Computed values

Calculations on Ba2GePt4Sn3 (P-4m2, No. 115) with DFT (r2SCAN) yield an absorption cross section per particle volume (C_abs/V) for a small sphere immersed in water, 400 to 700 nm of 29 μm²/μm³ and an absorption cross section per particle volume (C_abs/V) for a small sphere immersed in water, 700 to 1350 nm of 5.2 μm²/μm³.
With DFT (r2SCAN), we obtain for BaMg2Rh (Cmcm, No. 63) a Ba 5p electron count per atom (filled states) of 6.0, a band center ε_5p − E_F of occupied Ba states of -13.83 eV, a Rh 4d electron count per atom (filled states) of 9.1 and a band center ε_4d − E_F of occupied Rh states of -1.82 eV.
Calculations on C7H4F2O2 (P21/c, No. 14) with r2SCAN+rVV10 yield an average partial charge on carbon by Bader partitioning of 0.40 e, an average partial charge on hydrogen by Bader partitioning of 0.25 e, an average partial charge on oxygen by Bader partitioning of -1.24 e and an average partial charge on fluorine by Bader partitioning of -0.68 e.
With DFT (r2SCAN), we obtain for GaNb2 (P42/mnm, No. 136) a ρλ product along the least favorable axis of 25.1 ×10⁻¹⁶ Ω m².